Simulation summary

| crystal | case | functional | remark | initial-state contribution to the O 1s binding energy shift from the average over O atoms in the defect-free film [eV] | O 1s binding energy shift in the initial-state approximation, relative to the same atom without the defect [eV] |
|---|---|---|---|---|---|
| a-InGaO (In:Ga = 3:1) | O atom (bonded to 3 In and 1 Ga; 3.54 Å from the defect) at interstitial H (charge -1; as a hydroxyl; nearest metals In at 2.5 Å, In at 2.5 Å, In at 2.8 Å, In at 3.0 Å and In at 3.3 Å) | r²SCAN | not checked against measurements; a learned potential made the glass; it may ionize in a larger cell; metals trap two of the electrons, and in HSE06 such forms are almost never as stable as charge +1; includes a lasting rearrangement of the glass; without the cell's charged background, about 0.2 eV higher per unit of positive charge; with the core hole its sign may differ | 0.89 | 0.34 |
| a-GaZnO (Ga:Zn = 2:1) | O atom (bonded to 2 Ga and 1 Zn; 2.69 Å from the defect) at interstitial H (charge -1; as H on metal; nearest metals Ga at 1.6 Å, Ga at 2.0 Å, Ga at 2.5 Å, Ga at 3.1 Å and Zn at 3.4 Å) | r²SCAN | not checked against measurements; a learned potential made the glass; usually not the lowest form at this charge; without the cell's charged background, about 0.2 eV higher per unit of positive charge; with the core hole its sign may differ | 0.16 | -0.32 |
| amorphous In-Ga-Zn oxide (In:Ga:Zn = 2:1:3) | O atom (bonded to 2 In, 1 Ga and 1 Zn; 3.20 Å from the defect) at an O vacancy holding one H (charge -1; as H on metal; the missing O was bonded to 2 In and 2 Zn; nearest metals In at 1.4 Å, In at 2.3 Å, Zn at 2.4 Å, Zn at 3.1 Å and Zn at 3.1 Å) | r²SCAN | not checked against measurements; a learned potential made the glass; it may ionize in a larger cell; metals trap two of the electrons, and in HSE06 such forms are almost never as stable as charge +1; without the cell's charged background, about 0.2 eV higher per unit of positive charge; with the core hole its sign may differ | -0.11 | -0.19 |
| amorphous indium gallium zinc oxide with an atomic ratio of In:Ga:Zn = 3:1:1 | O atom (bonded to 3 In; 2.14 Å from the defect) at interstitial H (charge -1; as a hydroxyl; nearest metals Ga at 2.5 Å, In at 2.6 Å, In at 2.6 Å, Ga at 2.6 Å and In at 3.1 Å) | r²SCAN | not checked against measurements; a learned potential made the glass; metals trap two of the electrons, and in HSE06 such forms are almost never as stable as charge +1; without the cell's charged background, about 0.2 eV higher per unit of positive charge; with the core hole its sign may differ | -0.37 | 0.30 |
| amorphous indium gallium zinc oxide with an atomic ratio of In:Ga:Zn = 4:2:3 | O atom (bonded to 3 In and 1 Zn; to 3 In without the defect; 3.87 Å from the defect) at interstitial H (charge -1; as H on metal; nearest metals Zn at 1.6 Å, In at 2.0 Å, Zn at 2.7 Å, Zn at 2.8 Å and Zn at 3.1 Å) | r²SCAN | not checked against measurements; a learned potential made the glass; usually not the lowest form at this charge; includes a lasting rearrangement of the glass; without the cell's charged background, about 0.2 eV higher per unit of positive charge; with the core hole its sign may differ | 0.28 | -0.01 |
| a-InGaO (In:Ga = 2:1) | O atom (neighbours Ga at 2.07 Å (which has 6 O), In at 2.11 Å (6 O), In at 2.14 Å (6 O), In at 2.42 Å (7 O); 3.67 Å from the defect) at an O vacancy (charge +2; the missing O was bonded to 2 In and 2 Ga; nearest metals In at 1.8 Å, Ga at 2.1 Å, In at 2.2 Å, Ga at 2.6 Å and Ga at 3.4 Å) | r²SCAN | not checked against measurements; a learned potential made the glass; includes a lasting rearrangement of the glass; without the cell's charged background, about 0.2 eV higher per unit of positive charge; with the core hole its sign may differ | -0.85 | -0.62 |
| a-InGaO (In:Ga = 1:2) | O atom (neighbours Ga at 1.88 Å (which has 4 O), Ga at 1.88 Å (5 O), In at 2.20 Å (5 O); 2.26 Å from the defect) at an O vacancy (charge +2; the missing O was bonded to 2 In and 2 Ga; nearest metals In at 2.0 Å, Ga at 2.3 Å, Ga at 2.4 Å, In at 2.5 Å and In at 3.5 Å) | r²SCAN | not checked against measurements; a learned potential made the glass; without the cell's charged background, about 0.2 eV higher per unit of positive charge; with the core hole its sign may differ | 0.24 | 0.46 |
| a-GaZnO (Ga:Zn = 1:5) | O atom (bonded to 4 Zn; 3.72 Å from the defect) at an O vacancy (charge 0; the missing O was bonded to 1 Ga and 2 Zn; nearest metals Ga at 1.5 Å, Zn at 1.5 Å, Zn at 2.2 Å, Zn at 3.2 Å and Zn at 3.6 Å) | r²SCAN | not checked against measurements; a learned potential made the glass; with the core hole its sign may differ | -0.08 | -0.03 |
| amorphous In-Zn oxide (In:Zn = 1:2) | O atom (bonded to 2 In and 2 Zn; 3.94 Å from the defect) at interstitial H (charge -1; as H on metal; nearest metals Zn at 1.7 Å, In at 2.0 Å, Zn at 2.7 Å, In at 2.8 Å and Zn at 2.9 Å) | r²SCAN | not checked against measurements; a learned potential made the glass; usually not the lowest form at this charge; includes a lasting rearrangement of the glass; without the cell's charged background, about 0.2 eV higher per unit of positive charge; with the core hole its sign may differ | -0.04 | -0.08 |
| amorphous indium gallium zinc oxide with an atomic ratio of In:Ga:Zn = 1:3:2 | O atom (bonded to 2 Ga and 1 Zn; 3.40 Å from the defect) at interstitial H (charge +1; as a hydroxyl; nearest metals Zn at 2.4 Å, In at 2.5 Å, Zn at 2.6 Å, Ga at 2.8 Å and Zn at 3.5 Å) | r²SCAN | not checked against measurements; a learned potential made the glass; without the cell's charged background, about 0.2 eV higher per unit of positive charge; with the core hole its sign may differ | 0.32 | 0.07 |
| amorphous indium gallium zinc oxide with an atomic ratio of In:Ga:Zn = 1:3:6 | O atom (bonded to 1 Ga and 2 Zn; 3.81 Å from the defect) at an O vacancy holding one H (charge +1; as H on metal; the missing O was bonded to 2 Ga and 2 Zn; nearest metals Zn at 1.8 Å, Ga at 1.9 Å, Ga at 2.4 Å, Zn at 2.4 Å and Ga at 3.5 Å) | r²SCAN | not checked against measurements; a learned potential made the glass; without the cell's charged background, about 0.2 eV higher per unit of positive charge; with the core hole its sign may differ | -0.52 | 0.01 |
| am-Ga2O3 | O atom (neighbours Ga at 1.84 Å (which has 4 O), Ga at 1.86 Å (4 O), Ga at 1.87 Å (3 O); 2.72 Å from the defect) at interstitial H (charge -1; as H on metal; nearest metals Ga at 1.5 Å, Ga at 2.6 Å, Ga at 2.6 Å, Ga at 2.7 Å and Ga at 3.4 Å) | r²SCAN | not checked against measurements; a learned potential made the glass; usually not the lowest form at this charge; without the cell's charged background, about 0.2 eV higher per unit of positive charge; with the core hole its sign may differ | -0.04 | -0.40 |